Simulation summary

Ruddlesden-Popper Sr3Ti2O7, (001) film at -3% biaxial strain, space group Ccce, the ideal Ruddlesden-Popper cell's axes a ≤ b, single domain at 0 K and fixed strain / PBEsol (remark: the same calculation in r2SCAN+rVV10 missed its lab check) / Tr(ε_static)/3: 55.7 / zero-frequency dielectric constant for E ⊥ film plane: 40.4 / static relative permittivity along the a axis: 63.3 / static ε_r along b: 63.3 / total (ionic + electronic) dielectric constant in the c direction: 40.4
amorphous Al2O3 surface with OH at an areal density of 7.2 nm⁻², surface O atom (bonded to 2 Al, and to Al of the adsorbate; accepting an H bond from O; 1.3 Å below the adsorbate-free surface's top heavy atom) beside reacted Al(NMe2)3 (turned into C6H19AlN3 (with H from the slab, on Al and O)), coverage 0.90 per nm² / HSE06 ΔSCF on r2SCAN+rVV10 geometries (remark: its lab check passed, but had no case like this; one small patch, and a learned potential made the glass; the surface is metastable, as it has a lower form; other products may be lower) / binding energy E_b of the oxygen 1s level with respect to the vacuum level of the surface without adsorbates (calibrated to one measured line): 536.12 eV / O 1s chemical shift referenced to the substrate's own O 1s line: 0.12 eV
freestanding (100)-oriented tetragonal HfO2 (P42/nmc) thin film with a thickness of 7 cation layers, indexed on a 3.6 × 3.6 × 5.2 Å cell, bare / HSE06 on r2SCAN+rVV10 geometries (remark: not checked against measurements) / γ_surf (mean of both faces): 1.4 J m⁻² / total energy relative to the bulk m-phase (P21/c): 625.9 meV per cation / total energy of the corresponding bulk phase relative to the bulk m-phase (P21/c): 154.7 meV per cation / magnitude of the vacuum potential step across the slab: 0.00 eV
Rh in Fm-3m, jump of one solute W atom into a neighboring Rh vacancy, 2.69 Å jump with fractional vector 0, 0.5, 0.5 / RPBE + a wind-force scattering model (remark: the same calculation in r2SCAN missed its lab check; its sign is often wrong in transition metals) / electron-wind coefficient K = Z*_wind ρ for current along the jump (negative for a push along the electron flow): 128 μΩ cm
α-cristobalite SiO2(101) with 4.9 single silanols per nm², O atom (in a molecule with no bond to the surface; bonded to H and C; donating an H bond to O) of intact adsorbed tBuCOOH, coverage 0.61 per nm² / r2SCAN ΔSCF on r2SCAN+rVV10 geometries (remark: not checked against measurements) / core-level O 1s binding-energy shift (relative to O bonded to H and C in gaseous tBuCOOH): -0.46 eV / initial-state part of the O 1s shift (relative to O bonded to H and C in gaseous tBuCOOH): 0.51 eV / final-state (screening) part of the O 1s shift (relative to O bonded to H and C in gaseous tBuCOOH): -0.97 eV
Pd2Si in P-62m / r2SCAN (remark: not checked against measurements; the crystal distorts easily, so it may depend on the cell) / energy of formation of a Schottky defect per formula unit in the dilute limit: 3.27 eV / E_f of an antisite pair at infinite separation: 3.55 eV / E_FP(Pd) for a non-interacting vacancy and interstitial: 1.67 eV
(Ge, Ti)-codoped t-Hf0.5Zr0.5O2 (P42/nmc) with dopants on 3.12% and 3.12% of cation sites, respectively, stress-free, one quasi-random Hf15Zr15GeTiO64 cell / r2SCAN+rVV10 (remark: not checked against measurements) / shortest lattice parameter of the pseudocubic cell: 5.054 Å / intermediate pseudo-cubic cell parameter: 5.057 Å / largest of the three pseudocubic cell lengths: 5.200 Å
(Y, W) co-doped monoclinic Hf0.5Zr0.5O2 (P21/c) with 12.5% Y and 6.25% W on the cation sites, stress-free, one quasi-random Hf13Zr13Y4W2O64 cell / r2SCAN+rVV10 / lattice angle β: 99.0 deg / volume/cation: 35.02 Å3
fluorinated (10-10)-oriented wurtzite ZnO, fluorine areal density 11.9×10¹⁴ cm⁻², ligand transfer F* + SiCl(CH3)3 → Cl* + SiF(CH3)3, which hands Cl to a top Zn atom (originally bonded to 4 F and 1 O), 1.34 nm² cell / HSE06-D3(BJ)//r2SCAN+rVV10 (remark: not checked against measurements; the surface is metastable, as it has a lower form) / binding energy of the reactant on the surface before reaction (negative if bound): -0.66 eV / energy of reaction between the separated reactants and the separated products: -0.95 eV / reaction energy with products still adsorbed, relative to the separated reactants: -1.08 eV / energy of the desorbed gaseous product relative to its adsorbed state: 0.13 eV
H-terminated Si(100)-(2×1) (one H per dimer atom), Zr atom (in Cl3Zr; bonded to 3 Cl, and to Si of the surface) of the adsorbed product of the step Si-H* + ZrCl4 → Si-ZrCl3* + HCl, coverage 0.85 per nm² / PBEsol ΔSCF on r2SCAN+rVV10 geometries (remark: not checked against measurements; the product may have lower forms; less sure, as electrons probably drifted into a level that the hole pulls down; less sure for a transition metal in a compound) / Zr 3d5/2 binding energy shift relative to Zr bonded to 4 Cl in gas-phase ZrCl4: -2.97 eV
SiH adlayer on the Si-terminated ZrSi2(021) surface (c < a < b), 0.92 nm² cell / r2SCAN+rVV10//rev-vdW-DF2 (remark: not checked against measurements; lies above a mixture of thinner and denser layers in rev-vdW-DF2) / integral formation energy per adsorbate at 4.4 nm⁻², SiH4(g)/H2(g) references: -0.52 eV
reaction Ru(cymene)(tmm)* + O* → Ru(cymene)* + CH2C(CH2)CH2O* on Ru(0001) precovered with 7.5 O per nm², 1.59 nm² cell, cymene: p-cymene, tmm: trimethylenemethane / r2SCAN+rVV10//rev-vdW-DF2 (remark: the same calculation in rev-vdW-DF2 missed its lab check on clean surfaces' barriers; only an estimate, as no saddle converged) / activation barrier from reactants adsorbed at infinite separation: 0.73 eV
gas-phase reaction W(NEt2)6 + H2O → W(NEt2)5(OH) + HNEt2 / transition-state theory on r2SCAN-D4//PBE0-D3(BJ) (remark: not checked against measurements; the barrier from the reactants' complex may be much higher) / log10 of the rate per molecule in s⁻¹ at a co-reactant partial pressure of 100 Pa and 200 °C: -22.5 / log10 of the rate per molecule in s⁻¹ at a co-reactant partial pressure of 100 Pa and 300 °C: -18.3 / log10 of the rate per molecule in s⁻¹ at a co-reactant partial pressure of 100 Pa and 400 °C: -15.3
isolated slab with 8 metal-atom layers built from bulk ferroelectric Pca21 ZrO2 in the (011) orientation, polar axis c, with 3 H2O taken up on each face per 38 Å² cell / one-shot HSE06 on r2SCAN+rVV10 orbitals and geometries (remark: the same calculation in r2SCAN+rVV10 missed its lab check; includes the effect of the field from its faces' net charge; rough, as the bare film leaves this phase) / ΔE per adsorbed H2O with respect to the clean film (negative when adsorption is favored): -0.877 eV
fluorinated silicate glass (SiOF) containing 7 at.% F (Si36F8O68 cell), reaction Si-O + HF → Si-F + H-O of one molecule with one Si-O bond, at one 1.62 Å bond picked as typical, with the attacked Si bonded to 4 O, and the leaving O to 2 Si at an angle of 150° to the bond, at the transition state / r2SCAN+rVV10 (remark: the glass is a bond-switching model) / Bader charge on the attacked Si atom: 3.28 e / Bader charge on the leaving O atom: -1.55 e / Bader charge of the fluorine from the molecule: -0.80 e / Bader effective charge of the H atom that undergoes transfer: 0.68 e
orthorhombic OsB2 in Pmmn, r2SCAN structure, axes a < c < b / PBEsol / ballistic-limit conductance per cross-sectional area, current crossing the (111) plane: 0.485 ×10¹⁵ S/m²
decomposition of adsorbed CH3CHC to adsorbed CH2CHC and adsorbed H on the silicon-terminated (10-11) face of hexagonal MoSi2 / RPBE//rev-vdW-DF2 (remark: not checked against measurements) / ΔE_rxn (species adsorbed separately): 0.34 eV
AlN(10-10) with OH on every surface Al and H on every surface N, one per atom, reaction O-H* + HfCl4 → O-HfCl3* + HCl (first ligand exchange), 0.93 nm² cell / rev-vdW-DF2//r2SCAN+rVV10 (remark: r2SCAN+rVV10 missed its lab check on barriers; a lower path may exist) / activation energy with respect to the adsorbed reactant: 1.17 eV / relative energy of the transition state (zero = separated reactants): -0.88 eV
an isolated pair of neutral Li and Ca atoms, lowest electronic state found, relative to the separate atoms / scalar-relativistic Hartree-Fock (remark: not checked against measurements) / interaction energy at a separation of 0.7 Å: 82.65 eV / interaction energy at a separation of 0.8 Å: 57.55 eV / interaction energy at a separation of 0.9 Å: 40.04 eV / interaction energy at a separation of 1 Å: 27.82 eV / interaction energy at a separation of 1.1 Å: 19.51 eV / interaction energy at a separation of 1.2 Å: 13.97 eV
interstitial H in amorphous Ga-Zn oxide (Ga:Zn = 1:2), mean over samples / HSE06 (relaxed in HSE06) + transition-state theory with r2SCAN prefactors (remark: a learned potential made the glass; the activation energy is too high, to judge by measurements) / diffusion activation energy of the defect (charge state +1, 100–400 °C): 1.34 eV
gas-phase reaction Zn(C2H5)I → Zn(C2H5) + I / a collision-limit estimate on r2SCAN-D4//PBE0-D3(BJ) with Lindemann falloff (remark: not checked against measurements) / log₁₀ k_ub (s⁻¹), upper bound at T = 300 °C and p(N2) = 100 Pa: -13.0
bare Mo(110) versus amorphous SiO2 with 4.1 OH per nm², initial uptake of MoOF4 after the inhibitor (dimethylamino)trimethylsilane (100 Pa; a full layer wherever it stays), precursor at 10 Pa / transition-state theory on r2SCAN+rVV10 (no better than guessing on published processes) (remark: this method missed its lab check on sticking probabilities; first steps on ideal surfaces, not a film's selectivity; one patch of a glass that a learned potential made; the slab has a lower form; this approach missed its lab check on selectivity; uptake on Mo(110) may be too high) / base-10 logarithm of the uptake rate on Mo(110) relative to SiO2 at 250 °C: 11.2
low-density amorphous InGaZnO4 (4.75 g/cm³), O atom (bonded to 2 In and 2 Zn at 1.95 to 2.20 Å), defect-free, quenched sample 4 / r2SCAN with semicore states (remark: such values missed their lab check; a learned potential made the glass) / ¹⁷O quadrupole coupling C_Q (eQV_zz/h): -1.22 MHz
the reaction Al(iPr-amd)I2* → AlI2* + iPr-amd* on Al/Co-terminated CoAl(110), iPr-amd: N,N'-diisopropylacetamidinate / harmonic transition-state theory on rev-vdW-DF2 (remark: this method missed its lab check on barriers; only an estimate, as no saddle converged; further bonds break past the saddle) / reactive sticking coefficient at 300 °C (log10): -7.3